DFT results

rhombohedral Y₂MgB₆ (R3̄m); PBEsol; formation energy per atom -0.4 eV atom⁻¹